Computed values

[r²SCAN+rVV10] monoclinic KTaOBr4 [C2]: computed minimum direct band gap with spin-orbit coupling = 2.39 eV
[r²SCAN+rVV10] HfSnTe4 [Cmc21]: computed minimum direct band gap with spin-orbit coupling = 0.31 eV